{"compound": "KInPaCl6", "space_group": "P-31c", "method": "r2SCAN+rVV10", "me* (∥ ab) [m_e]": 26, "effective mass of electrons along the crystallographic c axis [m_e]": 21}
{"compound": "NaCa2MnCl8", "space_group": "P2/m", "method": "r2SCAN+U+rVV10", "modulus of the calcium nuclear quadrupole coupling e²Qq/h [MHz]": 2.50, "highest ν_NQR(Ca) [MHz]": 0.532, "principal component of the electric field gradient at the manganese site [×10²¹ V/m²]": -3.05, "EFG asymmetry (Mn)": 0.09, "modulus of the manganese nuclear quadrupole coupling e²Qq/h [MHz]": 24.3, "highest ν_NQR(Mn) [MHz]": 7.28}
{"compound": "CuAu4Zn3", "space_group": "I4/mmm", "method": "r²SCAN", "principal component of the electric field gradient at the copper site [×10²¹ V/m²]": 0.10, "EFG asymmetry (Cu)": 0.00, "modulus of the copper nuclear quadrupole coupling e²Qq/h [MHz]": 0.519, "highest ν_NQR(Cu) [MHz]": 0.260}
{"compound": "Sr6RhPd", "space_group": "C2/m", "method": "r2SCAN+rVV10", "compression modulus [GPa]": 18}
{"compound": "TaCo2Au", "space_group": "P4/mmm", "method": "r²SCAN", "shortest Co–Au bond length [Å]": 2.64, "shortest Ta–Co bond length [Å]": 2.64}
{"compound": "CdGa2SnAs4", "space_group": "I-42m", "method": "HSE", "calculated band-gap energy [eV]": 0.63}
{"compound": "RbYCuBr5", "space_group": "C2/c", "method": "r2SCAN+rVV10", "mean atomic volume [Å³ per atom]": 32.7}
{"compound": "Ba2Al7Ge", "space_group": "P-4m2", "method": "r²SCAN", "Im ε_inter at ħω = 3 eV": 17, "Im ε_inter at ħω = 5 eV": 4.4}
{"compound": "La3Mn2Sb3O14", "space_group": "R-3m", "method": "r2SCAN+U", "shear modulus [GPa]": 82.4, "tensile modulus [GPa]": 212, "lateral contraction ratio ν": 0.28, "crystallographic density Dx [g/cc]": 6.29, "K [GPa]": 163, "universal anisotropy index A^U": 0.04}
{"compound": "Ag3TcBr2Cl6", "space_group": "C2/m", "method": "r²SCAN", "average technetium spin moment with its induced spin polarisation included [μ_B]": 2.02}
{"compound": "FeRhAs6", "space_group": "C2/m", "method": "r²SCAN", "formation energy [eV atom⁻¹]": -0.29}
{"compound": "CuCrZrS4", "space_group": "Cm", "method": "r²SCAN", "shortest Cu–S bond length [Å]": 2.20, "shortest Cr–S bond length [Å]": 2.41, "shortest Zr–S bond length [Å]": 2.52}
{"compound": "Gd4Ni6Al23", "space_group": "C2/m", "method": "r²SCAN", "density of states at the Fermi level [per eV per atom]": 0.25}
{"compound": "Hf5Ru4Ir", "space_group": "P4/mmm", "system": "99Ru Mössbauer parameters", "method": "r²SCAN", "average Mössbauer isomer shift (IS) referenced to ruthenium metal [mm/s]": -0.11}
{"compound": "CsI3", "space_group": "Pnma", "method": "r2SCAN+rVV10 shifted to the HSE06 gap", "long-wavelength limit of the optical refractive index n∞": 2.27, "electronic part of the relative permittivity (εel)": 5.14, "refractive index n (λ = 589 nm)": 2.57, "birefringence Δn at long wavelengths": 0.773, "birefringence value (Δn) at λ = 589 nm": 1.179, "constringence": 4.0}
{"compound": "BiPdPtO6", "space_group": "P-31c", "method": "r²SCAN", "principal component of the electric field gradient at the bismuth site [×10²¹ V/m²]": -11.6, "EFG asymmetry (Bi)": 0.00, "modulus of the bismuth nuclear quadrupole coupling e²Qq/h [MHz]": 119, "highest ν_NQR(Bi) [MHz]": 19.8, "principal component of the electric field gradient at the oxygen site [×10²¹ V/m²]": -14.7, "EFG asymmetry (O)": 0.04}